First-principles data

At the r²SCAN level, slip by 1/2[1-10] on (110) in CaF2 in Fm-3m (between atomic planes 1.92 Å apart) shows a slip vector length of 3.846 Å. At the r²SCAN level, slip by 1/2[1-10] on (111) in PtAl2 in Fm-3m (between atomic planes 0.85 Å apart, between its closer planes) shows a slip vector length of 4.176 Å. At the r²SCAN level, slip by 1/3[1-100] on the (0001) plane in CdSe in P6<sub>3</sub>mc, no. 186 (slip between the closely spaced atomic planes (glide set)) shows a slip vector length of 2.506 Å. According to r²SCAN, slip by 1/2[110] on the (001) plane in InP in F-43m, no. 216 (slip between atomic layers separated by 1.48 Å) has a slip vector length of 4.177 Å.